DFT results

| Formula | Symmetry | Method | Heat of formation [eV atom⁻¹] |
|---|---|---|---|
| BeAl2Sn2N4 | P21/m | r2SCAN+rVV10 | -0.9 |
| ScGaHfO5 | #139 | r²SCAN | -3.1 |